Calculated properties

Q: What does DFT-HSE06 give for OsTlCl6 (R-3m)?
A: The magnetic moment per atom is 0.00 μB/atom.

Task: estimate the DFT-r2SCAN result for the hafnium vanadium selenide HfV4Se10 (P-3m1).
Answer: magnetic moment per atom 0.29 μB/atom

Q: What does AM05+U give for CrSbF6 (R-3) ([1-100]–[0001] shear strain: +1.5%)?
A: The magnetic moment per atom is 0.38 μB/atom.

Q: What does r2SCAN+rVV10 give for the niobium cobalt palladium silicide NbCoPdSi2 (I-4m2)?
A: The magnetic moment per atom is 0.24 μB/atom.

Q: What does WC give for Fe3N2 (I4/mmm) (remark: not the ground state)?
A: The magnetic moment per atom is 0.00 μB/atom.

Q: What does WC give for the Mn-Pd-Ni compound MnPdNi2 (P4/mmm)?
A: The magnetic moment per atom is 1.21 μB/atom.

Task: estimate the MS0 result for the nickel rhodium fluoride NiRhF6 (R-3) (+1.2% isotropic strain within the (0001) plane).
Answer: magnetic moment per atom 0.38 μB/atom

Task: estimate the PBEsol+SOC result for the barium iron lead selenide Ba3Fe2PbSe9 (P-3m1).
Answer: magnetic moment per atom 0.39 μB/atom

Task: estimate the DFT-r2SCAN result for the Mn-Al-Pb compound MnAlPb (Pnma).
Answer: magnetic moment per atom 1.15 μB/atom

Q: What does DFT-r2SCAN give for the Zr-Ta-Fe compound ZrTaFe2 (P4/mmm)?
A: The magnetic moment per atom is 0.34 μB/atom.

Task: estimate the WC result for L12 Mn3Pt (Pm-3m) (+1.2% uniaxial strain along [110]).
Answer: magnetic moment per atom 2.81 μB/atom

Q: What does optB86b-vdW give for TiVS3Se (Cm)?
A: The magnetic moment per atom is 0.16 μB/atom.